Calculated properties

With DFT (PBE), we obtain for YScO₃ [#167] (pressure: 10 GPa) an atomic volume of 13.3 Å3/atom.